DFT results

Ba₃S₅Se₂Zr₂ in No. 136 | r2SCAN meta-GGA | net moment 0.00 μB/atom
Ba5NiPd3Zn in Cmc21 | r2SCAN meta-GGA | net moment 0.00 μB/atom